formula & system & method & remark & nearest Si neighbor distance of the As solute [Å] & net atomic charge of the As solute (Bader) [e] & V_Voronoi of the As solute [Å³] \\
\hline
As substituting for Si at the Σ3 (111)[1-10] symmetric tilt grain boundary in diamond-cubic Si & most stable site, charge +1, one solute atom per 1.16 nm² & r²SCAN & no finite-size charge correction & 2.43 & -1.18 & 21.9 \\